According to r2SCAN+rVV10 with HSE06 band edges, MgTi₂O₅(001) deposited on MoO₃(100) has a valence offset (film less substrate) of 2.29 eV and a conduction offset (film less substrate) of 3.54 eV.
According to r2SCAN+rVV10 with HSE06 band edges, CaSnF₆(011̄2) deposited on CaF₂(110) has a valence offset (film less substrate) of -0.717 eV and a conduction offset (film less substrate) of -2.24 eV.
According to r2SCAN+rVV10 with HSE06 band edges, AgCl(100) deposited on K₂PdCl₄(111) has a valence offset (film less substrate) of 1.31 eV and a conduction offset (film less substrate) of 0.617 eV.
At the r2SCAN+rVV10 with HSE06 band edges level, P-3m1 MgCl2(0001) on R-3c IrF3(0001) shows a valence offset (film less substrate) of -3.23 eV and a conduction offset (film less substrate) of 0.542 eV.